Calculated properties

We ran DFT (r2SCAN) on intermetallic Zr<sub>3</sub>IrAu<sub>2</sub>Al<sub>3</sub> (P-62m) and found that its states at the Fermi level is 0.46 per eV per atom.

We ran DFT (r2SCAN) on HfTi2Te (Pnma) and found that its mean Bader charge (Hf) is 0.70 e, its mean Bader charge (Ti) is 0.51 e and its mean Bader charge (Te) is -1.72 e.

When CsRb2TlCl4 (P2/m) is calculated with r2SCAN+rVV10, the formation energy is -2.00 eV per atom.

We ran r2SCAN+rVV10 on C<sub>18</sub>H<sub>24</sub>CuN<sub>6</sub>O<sub>6</sub> (P-1) and found that its field gradient Vzz (Cu) is -2.65 ×10²¹ V/m², its field gradient's asymmetry (Cu) is 0.59, its quadrupole coupling size (Cu) is 14.1 MHz and its highest NQR line (Cu) is 7.46 MHz.

When Ni7GeSi2 (I4/mmm) is calculated with DFT (r2SCAN), the electrons per atom (filled shells, Ni 3d) is 8.9, the band centre from the Fermi level (filled shells, Ni 3d) is -2.27 eV, the electrons per atom (filled shells, Ge 4s) is 1.5, the band centre from the Fermi level (filled shells, Ge 4s) is -10.02 eV, the electrons per atom (filled shells, Ge 4p) is 3.2 and the band centre from the Fermi level (filled shells, Ge 4p) is -4.79 eV.

When intermetallic Pd<sub>2</sub>ZnIn (P4/mmm) is calculated with DFT (r2SCAN), the volume is 15.8 Å³ per atom.

When intermetallic LaY<sub>5</sub>Au<sub>4</sub> (P4/mmm) is calculated with DFT (r2SCAN), the resistivity times mean free path along worst axis is 27.1 ×10⁻¹⁶ Ω m².

When thallium silver copper bromide (TlAgCuBr<sub>3</sub>) (P2<sub>1</sub>/m) is calculated with r2SCAN+rVV10, the mean Bader charge (Tl) is 0.67 e, the mean Bader charge (Ag) is 0.52 e, the mean Bader charge (Cu) is 0.49 e and the mean Bader charge (Br) is -0.56 e.